Simulation summary

DFT-r2SCAN predicts that tetragonal LiNa2SbSe4 (#82) (lattice fixed to that of Na2LiPSe4) (remark: without LO-TO splitting) has a top zone-centre optical mode of 417 cm-1.
TM predicts that rhombohedral ordered HfGa0.5Al1.5 (#166) has an atomic volume of 17 Å^3/atom.
DFT-r2SCAN gives RbYSnBr6 (P312) (on the lattice of RbScSnBr6) (remark: without LO-TO splitting) a top zone-centre optical mode of 202 cm-1.
PET-OMat-S (machine-learned potential) predicts that tetragonal ZnLu2La (#99) has a compression modulus of 44 GPa.
r²SCAN+D3(BJ) predicts that GeSn2Se6 (C2/m) has an atomic volume of 25 Å^3/atom.
DFT-PBEsol predicts that orthorhombic AgPdO2 (#47) has an atomic volume of 13 Å^3/atom.
DFT-HSE06 gives tetragonal Co2CaSi2 (#139) ((001) plane strained biaxially by -2.4%) a calculated band gap Eg of 0.0 eV.
HSEsol gives Ti4W (I4/m) a calculated band gap Eg of 0.0 eV.